β-gallium(III) oxide in #12, As in an interstitial position, net charge +5 e; hybrid DFT (HSE06); on-site IFC of As (softest axis): 33.2 eV/Å²; intermediate principal on-site spring constant k_mid of arsenic: 34.4 eV/Å²; largest eigenvalue of the on-site force-constant matrix of As: 45.6 eV/Å²
beta-silicon nitride, As at the Si position, -3 charge state, As relaxes to an interstitial-like position next to the vacated site; hybrid DFT (HSE06); on-site IFC of As (softest axis): 7.6 eV/Å²; intermediate principal on-site spring constant k_mid of arsenic: 15.7 eV/Å²; largest eigenvalue of the on-site force-constant matrix of As: 25.0 eV/Å²
zinc-blende ZnSe in #216, As at the Se position, net charge -1 e; DFT (PBEsol); isotropic on-site force constant of As: 12.1 eV/Å²